Calculations on the aqueous cleavage of the Ta-O bond of TaO(OH)2-OTaO(OH)2 (a cluster model of Ta2O5) by NH2OH (by its O) (3 further explicit waters, etchant at 1 mol/L, a path on which the metal first binds the new group) with ωB97M-V/C-PCM//B3LYP-D4 (remark: this method missed its lab check; includes the metal's uptake of water; the metal may hold too few waters; forms with a further bridge, which can be much lower, were left out) yield a Gibbs energy ΔG of the post-reactive complex relative to the reactants at infinite separation (25 °C) of -39.9 kJ/mol.

Calculations on Si-N bond scission by aqueous H3PO4 in Si(NH2)2(OH)-N(SiH3)2 (a model cluster for Si3N4) (3 extra explicit H2O, [etchant] = 1 M, associative pathway) with PBE0-D3(BJ)/SMD//B3LYP-D4 (remark: this method missed its lab check) yield a Gibbs energy ΔG of the post-reactive complex relative to the reactants at infinite separation (25 °C) of -34.0 kJ/mol.

Calculations on the aqueous SiF3-SnH3 + HF reaction (Si–Sn cleavage, SiGeSn cluster model) (3 extra explicit H2O, [etchant] = 1 M, associative pathway) with ωB97M-V/C-PCM//B3LYP-D4 (remark: this method missed its lab check) yield a Gibbs energy ΔG of the post-reactive complex relative to the reactants at infinite separation (25 °C) of -65.8 kJ/mol.

With r²SCAN-D4/SMD//B3LYP-D4, we obtain for silicon–hydrogen bond scission in Si(OH)F2-H on reaction with OH⁻ under aqueous conditions (3 extra explicit H2O, [etchant] = 1 M, associative pathway) (remark: this method missed its lab check) a Gibbs energy ΔG of the post-reactive complex relative to the reactants at infinite separation (25 °C) of -140.0 kJ/mol.

Calculations on aqueous H2O2 oxidation, with NH3 participating, of the Ge–Si bond in a cluster mimicking SiGe (Ge(SiH3)(OH)2-SiH3) (stepwise oxidation by 1 molar preassociated etchant with 3 added explicit waters) with ωB97M-V/SMD//B3LYP-D4 (remark: this method missed its lab check) yield a Gibbs energy ΔG of the post-reactive complex relative to the reactants at infinite separation (25 °C) of -427.4 kJ/mol.

Calculations on the aqueous cleavage of the Si-Si bond of Si(OH)3-SiH3 (a cluster model of silicon) by OH⁻ (1 further explicit water, etchant at 1 mol/L, associative path) with r²SCAN-D4/SMD//B3LYP-D4 (remark: this method missed its lab check; with so few waters the separated reactants lie too high, so the etchant seems too reactive) yield a Gibbs energy ΔG of the post-reactive complex relative to the reactants at infinite separation (25 °C) of -136.3 kJ/mol.

With r²SCAN-D4/SMD//B3LYP-D4, we obtain for the aqueous-phase reaction of Ge(OH)3-OH with HF and H3O⁺ that breaks the Ge–O bond (associative reaction path, 1 M etchant as a preformed complex, 3 added explicit waters) (remark: this method missed its lab check) a Gibbs energy ΔG of the post-reactive complex relative to the reactants at infinite separation (25 °C) of 9.8 kJ/mol.

Calculations on the aqueous cleavage of the Ge-Ge bond of Ge(OGeH3)3-GeH3 (a cluster model of germanium under its native oxide) by OH⁻ (3 extra explicit H2O, [etchant] = 1 M, associative pathway) with ωB97M-V/C-PCM//B3LYP-D4 (remark: this method missed its lab check) yield a Gibbs energy ΔG of the post-reactive complex relative to the reactants at infinite separation (25 °C) of 1.0 kJ/mol.

Calculations on the Ge-Ge bond-breaking attack of OH⁻(aq) on the Ge(GeH3)2(OH)-GeH3 cluster model of germanium (3 extra explicit H2O, [etchant] = 1 M, associative pathway) with ωB97M-V/SMD//B3LYP-D4 (remark: this method missed its lab check) yield a Gibbs energy ΔG of the post-reactive complex relative to the reactants at infinite separation (25 °C) of 17.6 kJ/mol.

With ωB97M-V/SMD//B3LYP-D4, we obtain for Si(NH2)3–CH2SiH3 + H2O (aqueous Si–C cleavage, SiCN cluster model) (neat H₂O, associative path, 3 added explicit H₂O) (remark: this method missed its lab check) a Gibbs energy ΔG of the post-reactive complex relative to the reactants at infinite separation (25 °C) of -100.0 kJ/mol.

Calculations on the aqueous cleavage of the Al-O bond of Al(OH)2(H2O)-OSi(OH)3 (a cluster model of a silicate of Al) by HCl (3 further explicit waters, etchant at 1 mol/L, its parts already together, a path on which the metal first binds the new group) with ωB97M-V/C-PCM//B3LYP-D4 (remark: this method missed its lab check; includes the metal's uptake of water; the metal may hold too few waters; forms with a further bridge, which can be much lower, were left out) yield a Gibbs energy ΔG of the post-reactive complex relative to the reactants at infinite separation (25 °C) of -13.3 kJ/mol.

With ωB97M-V/C-PCM//B3LYP-D4, we obtain for the aqueous reaction Ti(OH)3-NHTi(OH)3 + Cl⁻ (Ti–N cleavage, cluster model of an oxidized Ti nitride surface) (3 additional explicit waters, etchant concentration 1 mol/L, via initial coordination of the entering group to the metal) (remark: this method missed its lab check; includes the metal's uptake of water; the metal may hold too few waters; forms with a further bridge, which can be much lower, were left out) a Gibbs energy ΔG of the post-reactive complex relative to the reactants at infinite separation (25 °C) of -67.9 kJ/mol.

With ωB97M-V/C-PCM//B3LYP-D4, we obtain for the Si–Si cleavage step in silicon wet etching by aqueous OH⁻ with N(CH3)4⁺ (cluster model Si(SiH3)2(OH)-SiH3) (associative reaction path, 1 M etchant as a preformed complex, 3 added explicit waters) (remark: this method missed its lab check) a Gibbs energy ΔG of the post-reactive complex relative to the reactants at infinite separation (25 °C) of -112.5 kJ/mol.

With ωB97M-V/C-PCM//B3LYP-D4, we obtain for the aqueous cleavage of the Hf-O bond of Hf(OH)3-OZr(OH)3 (a cluster model of doped or mixed HfO2) by HF with H3O⁺ (extra explicit H2O: 3, etchant: 1 mol/L, preassociated, pathway: metal binds incoming ligand first) (remark: this method missed its lab check; includes the metal's uptake of water; the metal may hold too few waters; forms with a further bridge, which can be much lower, were left out) a Gibbs energy ΔG of the post-reactive complex relative to the reactants at infinite separation (25 °C) of -232.7 kJ/mol.

Calculations on the aqueous wet-etch step in which two HF together break the Ga-O bond of the Ga2O3 model Ga(OH)2(H2O)-OGa(OH)2(H2O) (extra explicit H2O: 3, etchant: 1 mol/L, preassociated, pathway: metal binds incoming ligand first) with PBE0-D3(BJ)/SMD//B3LYP-D4 (remark: this method missed its lab check; includes the metal's uptake of water; the metal may hold too few waters; forms with a further bridge, which can be much lower, were left out) yield a Gibbs energy ΔG of the post-reactive complex relative to the reactants at infinite separation (25 °C) of -32.6 kJ/mol.

With ωB97M-V/SMD//B3LYP-D4, we obtain for the aqueous cleavage of the Hf-O bond of Hf(OH)3-OAl(OH)2(H2O) (a cluster model of doped or mixed HfO2) by HF2⁻ (3 additional explicit waters, etchant concentration 1 mol/L, via initial coordination of the entering group to the metal) (remark: this method missed its lab check; includes the metal's uptake of water; the metal may hold too few waters; forms with a further bridge, which can be much lower, were left out) a Gibbs energy ΔG of the post-reactive complex relative to the reactants at infinite separation (25 °C) of -131.8 kJ/mol.

Calculations on W-O bond breaking by H2O2(aq), without O-O scission, in WO3 modeled as a WO2(OH)-OWO2OH cluster (3 additional explicit waters, etchant concentration 1 mol/L, via initial coordination of the entering group to the metal) with LC-ωPBE-D3(BJ)/SMD//B3LYP-D4 (remark: this method missed its lab check; includes the metal's uptake of water; the metal may hold too few waters; forms with a further bridge, which can be much lower, were left out) yield a Gibbs energy ΔG of the post-reactive complex relative to the reactants at infinite separation (25 °C) of -3.6 kJ/mol.

With LC-ωPBE-D3(BJ)/SMD//B3LYP-D4, we obtain for Si–O bond scission in aqueous Si(OSiH3)2F-OSiH3, a molecular model of SiO2, by H2O with the aid of H2SO4 (associative reaction path, 1 M etchant as a preformed complex, 3 added explicit waters) (remark: this method missed its lab check) a Gibbs energy ΔG of the post-reactive complex relative to the reactants at infinite separation (25 °C) of 42.7 kJ/mol.

With r²SCAN-D4/SMD//B3LYP-D4, we obtain for the aqueous reaction Si(NH2)3-NHSiH3 + H2PO4⁻ (Si–N scission, SiN_x cluster model) (3 extra explicit H2O, [etchant] = 1 M, associative pathway) (remark: this method missed its lab check) a Gibbs energy ΔG of the post-reactive complex relative to the reactants at infinite separation (25 °C) of -31.6 kJ/mol.

Calculations on the H3PO4-assisted aqueous reaction of H2O with the ring cluster Si(OH)2NH(SiH2NH)3 (a model of silicon nitride) that breaks the Si–N bond of Si(OH)2-NH (3 extra explicit H2O, [etchant] = 1 M, associative pathway) with ωB97M-V/SMD//B3LYP-D4 (remark: this method missed its lab check) yield a Gibbs energy ΔG of the post-reactive complex relative to the reactants at infinite separation (25 °C) of -17.3 kJ/mol.

Calculations on the aqueous Si(NH2)3-NHBH2 + HF reaction (Si–N cleavage, SiBN cluster model) (3 extra explicit H2O, [etchant] = 1 M, associative pathway) with DLPNO-CCSD(T)/CBS//B3LYP-D4 plus ωB97M-V/SMD solvation (remark: this method missed its lab check) yield a Gibbs energy ΔG of the post-reactive complex relative to the reactants at infinite separation (25 °C) of -89.8 kJ/mol.

Calculations on the aqueous cleavage of the Si-Si bond of Si(AsH2)(SiH3)(OH)-SiH3 (a cluster model of silicon with arsenic) by OH⁻ (3 extra explicit H2O, [etchant] = 1 M, associative pathway) with r²SCAN-D4/SMD//B3LYP-D4 (remark: this method missed its lab check) yield a Gibbs energy ΔG of the post-reactive complex relative to the reactants at infinite separation (25 °C) of -97.7 kJ/mol.

Calculations on Si–O bond scission in aqueous SiF3-OSi(OH)3, a molecular model of SiO2, by H2O with the aid of HF (3 extra explicit H2O, [etchant] = 1 M, associative pathway) with ωB97M-V/C-PCM//B3LYP-D4 (remark: this method missed its lab check) yield a Gibbs energy ΔG of the post-reactive complex relative to the reactants at infinite separation (25 °C) of 43.2 kJ/mol.

With r²SCAN-D4/SMD//B3LYP-D4, we obtain for the aqueous cleavage of the Si-O bond of Si(C2H5)(OH)2-OSiH3 (a cluster model of a low-k film or a silane's monolayer) by HF with H3O⁺ (associative reaction path, 1 M etchant as a preformed complex, 3 added explicit waters) (remark: this method missed its lab check) a Gibbs energy ΔG of the post-reactive complex relative to the reactants at infinite separation (25 °C) of 11.7 kJ/mol.